Calculated properties

Task: estimate the HSE06 hybrid DFT result for a neutral Mo-on-W antisite (Mo$_\text{W}$) (next to 6 Se) in orthorhombic MoSe$_6$Te$_2$W$_3$ (#44) (24 atoms per supercell).
Answer: calculated largest eigenvalue gap in the neighborhood of the Fermi level 1.065 eV and calculated HOMO-LUMO gap 1.065 eV

Q: What does HSE06 hybrid DFT give for Ga5AlAs4Sb2 (P3m1)?
A: The calculated largest eigenvalue gap in the neighborhood of the Fermi level is 0.379 eV and the calculated HOMO-LUMO gap is 0.379 eV.

Q: What does DD-r2SCANH give for a neutral S vacancy in BSF (Amm2) (24-atom cell)?
A: The calculated largest eigenvalue gap in the neighborhood of the Fermi level is 5.187 eV and the calculated HOMO-LUMO gap is 5.187 eV.

Q: What does r2SCAN meta-GGA give for Cr incorporated on the Si sublattice (Cr$_\text{Si}$) in monoclinic Ag$_2$O$_4$SiZn (#7) (on 1 of 4 sublattice sites)?
A: The calculated largest eigenvalue gap in the neighborhood of the Fermi level is 0.868 eV and the calculated HOMO-LUMO gap is 0.027 eV.